r2SCAN gives CaTiTeO6 (P-31c) a mean on site force constant (Ca) of 101 N/m, a mean on site force constant (Ti) of 355 N/m, a mean on site force constant (Te) of 751 N/m and a mean on site force constant (O) of 233 N/m.